At the optB88-vdW level, a neutral interstitial H atom (Hᵢ) in V₂Pd [Fd-3m] (V-rich case, periodic cell with 24 atoms) (remark: doubtful: it includes the strain energy of another functional's geometry) shows a defect formation enthalpy ΔH_f of 0.3 eV.
At the r2SCAN level, a neutral Pt vacancy defect (v_Pt) (site 1 of 4) in Pt₉AuCu₂ [P4/mmm] (48-atom host supercell, chemical potentials taken from the elemental phases) shows a defect formation enthalpy ΔH_f of 0.6 eV.
According to PBEsol+D3(BJ), a neutral Ga-on-Ge antisite (Ga_Ge) in GaGeSe [R-3m] (24-atom host supercell, chemical potentials taken from the elemental phases) has a defect formation enthalpy ΔH_f of 0.5 eV.
According to WC, a neutral interstitial B atom (Bᵢ) in Y₃Au₂Al [P4/mmm] (24-atom host supercell, chemical potentials taken from the elemental phases) (remark: doubtful: it includes the strain energy of another functional's geometry) has a defect formation enthalpy ΔH_f of 0.6 eV.
At the PBEsol level, a neutral Rh vacancy defect (v_Rh) (next to 12 Rh) in YRh₇ [Fm-3m] (Y-rich case, periodic cell with 32 atoms) shows a defect formation enthalpy ΔH_f of 2.9 eV.
According to LAK, a neutral interstitial H atom (Hᵢ) in Ta₃W₂ [I4/mmm] (W-rich case, periodic cell with 25 atoms) (remark: doubtful: it includes the strain energy of another functional's geometry) has a defect formation enthalpy ΔH_f of -0.3 eV.
At the HSE06 level, a neutral Mo-on-Al antisite (Mo_Al) (14-fold site) in V₂Mo₂Al₃ [R-3m] (28-atom host supercell, chemical potentials taken from the elemental phases) (remark: doubtful: it includes the strain energy of another functional's geometry) shows a defect formation enthalpy ΔH_f of 0.7 eV.
According to TM, a neutral Cu vacancy in SrCu3O4 [Pm-3n] (32-atom cell, from the pure elements) (remark: doubtful: it includes the strain energy of another functional's geometry) has a defect formation enthalpy ΔH_f of 1.0 eV.
According to optB88-vdW, a neutral Ge vacancy defect (v_Ge) (next to 6 Se) in Sn₂Ge₂S₃Se₅ [P3m1] (36-atom host supercell, chemical potentials taken from the elemental phases) has a defect formation enthalpy ΔH_f of 2.0 eV.
At the PET-OMat-S (machine-learned potential) level, a neutral W-on-Mo antisite (W_Mo) (next to 1 Ge and 9 Si) in W₂Mo₂GeSi₇ [P4mm] (48-atom host supercell, chemical potentials taken from the elemental phases) shows a defect formation enthalpy ΔH_f of 0.5 eV.
According to r2SCAN+D4, neutral interstitial Se (Seᵢ) in Ga₂Se₃ [C2/m] (Ga-rich case, periodic cell with 30 atoms) has a defect formation enthalpy ΔH_f of 2.0 eV.
At the r2SCAN level, a neutral Sn vacancy defect (v_Sn) (site 2 of 6) in Sn₆Ge₃Si [Cm] (30-atom host supercell, chemical potentials taken from the elemental phases) shows a defect formation enthalpy ΔH_f of 1.5 eV.
According to r2SCAN, a neutral Zn-on-Cd antisite (site 1 of 3) in Cd3Zn2S4Te [Imm2] (30-atom cell, from the pure elements) has a defect formation enthalpy ΔH_f of -0.2 eV.
At the PBEsol+D3(BJ) level, a neutral Na vacancy (next to 2 Cl and 4 H) in Na5HCl4 [I4/mmm] (30-atom cell, from the pure elements) (remark: doubtful: it includes the strain energy of another functional's geometry) shows a defect formation enthalpy ΔH_f of 3.3 eV.
At the SevenNet-l3i5 (machine-learned potential) level, a neutral Co-on-Ga antisite (Co_Ga) in Y₂Co₂Ga [P4/mbm] (30-atom host supercell, chemical potentials taken from the elemental phases) shows a defect formation enthalpy ΔH_f of 1.3 eV.
At the PET-OMat-S (machine-learned potential) level, neutral interstitial Se (Seᵢ) in Ni₃InSnSe₂ [R-3m] (28-atom host supercell, chemical potentials taken from the elemental phases) shows a defect formation enthalpy ΔH_f of 2.7 eV.
At the r2SCAN+SOC level, a neutral Se-on-Sn antisite (Se_Sn) (3-fold site) in Sn₂Ge₂SeTe₃ [R3m] (32-atom host supercell, chemical potentials taken from the elemental phases) (remark: doubtful: it includes the strain energy of another functional's geometry) shows a defect formation enthalpy ΔH_f of 1.4 eV.
According to PBEsol, a neutral O vacancy defect (v_O) (next to 3 In and 1 Mg) in MgCdIn₄O₈ [R3m] (28-atom host supercell, chemical potentials taken from the elemental phases) has a defect formation enthalpy ΔH_f of 4.3 eV.
At the PBEsol level, a neutral Mn-on-Co antisite (Mn_Co) in MnFeCoNi [I-4m2] (32-atom host supercell, chemical potentials taken from the elemental phases) (remark: doubtful) shows a defect formation enthalpy ΔH_f of -0.3 eV.
At the GAM level, a neutral Ge vacancy defect (v_Ge) in Rb₂GeCl₄Br₂ [I4/mmm] (36-atom host supercell, chemical potentials taken from the elemental phases) (remark: doubtful: it includes the strain energy of another functional's geometry) shows a defect formation enthalpy ΔH_f of 6.2 eV.
According to r2SCAN, a neutral Al vacancy defect (v_Al) (site 2 of 5) in Ru₂Co₂PtAl₅ [P4mm] (40-atom host supercell, chemical potentials taken from the elemental phases) has a defect formation enthalpy ΔH_f of 4.3 eV.
At the vdW-DF-cx level, a neutral B vacancy defect (v_B) in CuB₂SnO₆ [P-1] (30-atom host supercell, chemical potentials taken from the elemental phases) (remark: doubtful: it includes the strain energy of another functional's geometry) shows a defect formation enthalpy ΔH_f of 9.1 eV.
According to PBEsol, a neutral Au vacancy defect (v_Au) (6-fold site) in SrAu₃Sn₃ [Pmmn] (28-atom host supercell, chemical potentials taken from the elemental phases) has a defect formation enthalpy ΔH_f of 0.8 eV.
According to PBEsol, a neutral Al vacancy defect (v_Al) (site 1 of 2) in Hf₄Ta₂Al₃C₃ [C2/c] (24-atom host supercell, chemical potentials taken from the elemental phases) has a defect formation enthalpy ΔH_f of 3.2 eV.